Calculations on a C atom (in C5H12CuSi; bonded to 2 H, C and Cu) of the adsorbed product of the step O-H* + Cu(hfac)(vtms) → O-Cu(vtms)* + Hhfac (vtms = vinyltrimethylsilane) on monoclinic HfO<sub>2</sub>(-111) hydroxylated to 2.3 bridged and 2.3 terminal OH groups/nm² (adsorption density 0.76 nm⁻²) with r2SCAN on r2SCAN+rVV10 geometries (remark: the product may have lower forms) yield a ground-state partial charge on C from Bader analysis of -0.23 e, a Bader atomic charge q(C) in the core-hole final state, hole charge counted of -1.18 e and an adsorbate's uptake of Bader electrons in response to core ionisation (overstates the charge transfer) of 0.22. Calculations on the reaction HCOOH* → HCOO* + H* on Mo(321) precovered with 1.2 PhEt per nm² (1.67 nm² cell, PhEt: ethylbenzene) with r2SCAN+rVV10//rev-vdW-DF2 (remark: not checked against measurements) yield a ΔE<sub>rxn</sub> (species adsorbed separately) of -1.41 eV. With r2SCAN+rVV10//rev-vdW-DF2, we obtain for the breakup of surface-bound Ta(CH<sub>3</sub>)NCl<sub>2</sub> into surface-bound Ta(CH<sub>3</sub>)Cl<sub>2</sub> and N fragments on (10-11)-oriented, N-terminated epsilon-phase TaN (remark: the same calculation in rev-vdW-DF2 missed its lab check; the saddle has no imaginary mode on a rigid slab) an activation barrier relative to the adsorbed reactant of 1.29 eV. Calculations on a Cu<sub>Zn</sub>-Na<sub>Zn</sub> pair in zincite (zinc(II) oxide) (lowest-energy structure taken separately for each charge) with DD-r2SCAN (remark: not checked against measurements) yield a lowest eigenvalue of the elastic dipole tensor in charge state 0 (positive for lattice expansion) of 3.3 eV, a median of the three elastic dipole tensor eigenvalues for the defect with charge 0 (positive when the crystal tends to expand) of 3.3 eV and a largest principal value of the elastic dipole tensor in charge state 0 (positive for lattice expansion) of 5.6 eV. With HSE06 ΔSCF on r2SCAN geometries, we obtain for an O atom (neighbours Ga at 1.86 Å (which has 4 O), Ga at 1.87 Å (5 O), In at 2.05 Å (5 O); 3.35 Å from the defect) at an O vacancy (charge 0; the missing O was bonded to 1 In and 2 Ga; nearest metals Ga at 1.3 Å, Ga at 1.4 Å, In at 2.6 Å, Ga at 3.3 Å and In at 3.7 Å) in non-crystalline In-Ga oxide of metal composition In:Ga = 1:5 (remark: not checked against measurements; a learned potential made the glass) an O 1s core-level shift (CLS) from the mean O binding energy in the pristine film of 0.20 eV. With LAK with a full core hole on r2SCAN geometries, we obtain for an O atom (neighbours Ga at 1.89 Å (which has 5 O), In at 2.16 Å (5 O), In at 2.26 Å (5 O), In at 2.26 Å (6 O)) in amorphous InGaZnO4 of low density (5.24 g/cm³) (defect-free, quenched sample 6, 1 eV broadening, energy scale calibrated to ZnO's measured peak) (remark: not checked against measurements; a learned potential made the glass) an oxygen K-edge photoabsorption cross section at peak 1 of 2 of 1.07 Mb and an O K-edge XAS intensity at the top of peak 2 of 2 (as a cross section) of 0.96 Mb. With r2SCAN+rVV10, we obtain for Y-doped polar orthorhombic HfO<sub>2</sub> (Pca2₁) with Y on 6.25% of cation sites and charge-compensating vacancies on 1.56% of O sites (polar-phase (111) in-plane lattice, ε<sub>∥</sub> = +1%, this phase in its lowest-energy epitaxial orientation, single quasirandom Hf<sub>30</sub>Y<sub>2</sub>O<sub>63</sub> supercell) (remark: not checked against measurements) an energy above the polar Pca2_1 film of 0.0 meV per formula unit. With r2SCAN molecular dynamics, we obtain for the recoil ejection of Cl from the surface of initially bare Al(110), then modified (added Cl: 6.7 per nm²) (kick along the outward normal to the Cl atom, which has 1 Cl-Al bond to the surface and is outermost, 0.90 nm² cell at 0 K, one trajectory after a recoil of 4.793 eV) a peak restoring force on Cl of 2.13 eV/Å, an outward normal displacement of Cl at peak force of 0.51 Å, an ejection angle from the surface normal as the Cl clears the surface of 0 degrees, an in-plane E<sub>k</sub> of the Cl recoil as it escapes the surface of 0.00 eV, a kinetic energy E<sub>k</sub> of the slab as the chlorine atom comes free of the surface of 0.10 eV and a max. displacement in the slab as the Cl gets clear of 0.91 Å. Calculations on one lead atom on an unsupported hexagonal BN monolayer with a 21.8° tilt boundary of five- and seven-membered rings, with N-N bonds with r2SCAN+rVV10 (remark: this method missed its lab check) yield a −ΔE<sub>ads</sub> at the most stable site, relative to the free atom of 1.31 eV, an E<sub>TS</sub> − E<sub>free</sub> atom for penetration through the sheet of 3.96 eV, an energy change on moving one Pb atom from the bulk to its most stable site of 1.79 eV, a transition-state energy of through-layer migration, bulk lead as reference of 7.06 eV, an energy change from an adatom on the pristine sheet to the most stable site of -0.78 eV and an energy at the through-sheet saddle point with respect to an adatom on the defect-free sheet of 4.49 eV. With PBE0-D3(BJ) on r2SCAN+rVV10 geometries, we obtain for one N2 molecule in amorphous HfAl2O5 (at one cell's lowest site, centred 0.73 Å from the nearest atom of the undisturbed glass, closest contact N to Hf 2.30 Å) (remark: not checked against measurements; a learned potential made the glass; bonds of the glass change; for the intact gas, which may also react with the glass; counted from a lower form of the glass) a solution energy E<sub>sol</sub> (gas-phase reference, negative = bound) of 2.00 eV. Calculations on the aqueous conversion of [Ti(C6H4O2)2(OH)(H2O)]⁻ (distorted octahedral, singlet, ligand bound by 4 phenolic O) to [Ti(C6H4O2)2(OH)]⁻ (square pyramidal, singlet, ligand bound by 4 phenolic O) (balanced by liquid water; ligand, in any protonation state: catecholate) with r2SCAN-D4/SMD//B3LYP-D4 with no outer waters (remark: not checked against measurements) yield a ΔG° at 25 °C of 9.6 kJ mol⁻¹. With r2SCAN on HSE06 geometries, we obtain for a Mg<sub>C</sub>-V<sub>C</sub> pair in carbon (Fd-3m) (charge -3, spin 1/2, about Ci symmetry, nucleus: C with 4 C at 1.53 to 1.55 Å, 2.42 Å from the atom with the most spin, mean of 4 alike) (remark: in a test radical the isotropic part was over 25% off the all-electron value) a carbon-13 contact hyperfine coupling of 9.99 MHz and a ¹³C anisotropic hyperfine parameter b (A∥ = a + 2b) of 1.81 MHz. With rev-vdW-DF2, we obtain for N(CH<sub>3</sub>)<sub>2</sub>* dissociation to CH<sub>3</sub>NCH<sub>2</sub>* and H* on Mo/Si-terminated t-MoSi<sub>2</sub>(110) a d<sub>TS</sub>(C-H), breaking bond of 1.66 Å, a transition-state imaginary-mode wavenumber with immobile slab atoms, sign dropped of 690 1/cm, a total net Bader charge of the adsorbed species in the TS geometry of -0.58 e and a zero-point energy correction to the forward activation energy of -0.13 eV. With all-electron r2SCAN ΔSCF on r2SCAN+rVV10 geometries, we obtain for a Mo atom (bonded to O and 4 Cl) of gaseous tetrachlorooxomolybdenum (MoOCl4) (isolated gas-phase molecule) (remark: its lab check passed, but lacked some of these elements; less sure for a transition metal in a compound) a core-level Mo 3d5/2 binding-energy shift relative to Mo bonded to 6 C in gaseous hexacarbonylmolybdenum of 5.15 eV. With transition-state theory on r2SCAN+rVV10, we obtain for the reaction Ge-Se + HF → Ge-F + H-Se of one molecule with one Ge-Se bond in vitreous GeSe (for one 2.37 Å bond between the attacked Ge (bound to 2 Se, 2 Ge) and the leaving Se (bound to 2 Ge, bond angle 113°), selected for a low-energy transition state) (remark: not checked against measurements; a learned potential made the glass; other bonds change too; may be several orders of magnitude too high; the highest of 2 saddles; the attacked bond doesn't fully break; no tunnelling or back reaction) a base-10 logarithm of the unimolecular rate constant in s⁻¹ for reaction of the pre-reactive complex at 25 °C of 4.3 and a log10(r/s⁻¹) for the per-bond rate r at 25 °C and an equilibrium gas pressure of 1 bar of 3.4. With rev-vdW-DF2//r2SCAN+rVV10, we obtain for the reaction N-H* + N-Si(NH2)3* → (N)2Si(NH2)2* + NH3 (condensation; following N-H* + SiCl4 → N-SiCl3* + HCl and then N-SiCl3* + NH3 → N-SiCl2(NH2)* + HCl and then N-SiCl2(NH2)* + NH3 → N-SiCl(NH2)2* + HCl and then N-SiCl(NH2)2* + NH3 → N-Si(NH2)3* + HCl; the grafted Si is bonded to one NH of the surface) on (0001) surface of β-Si<sub>3</sub>N<sub>4</sub> covered with NH<sub>2</sub> (6.0 nm⁻²) and NH (6.0 nm⁻²) (lateral cell size 1.50 nm²) (remark: not checked against measurements; includes a rearrangement after desorption; the by-product is still bonded) a gaseous product desorption energy of -1.10 eV.